Computed values

ωB97X-D3(BJ) predicts that gaseous In(OH)(Me-amd)2⁻ (doublet, rearranged, anion of: bis(N,N'-dimethylacetamidinato)(hydroxo)indium) has a r(In-O) of 2.102 Å and a shortest d(In–N) of 2.165 Å.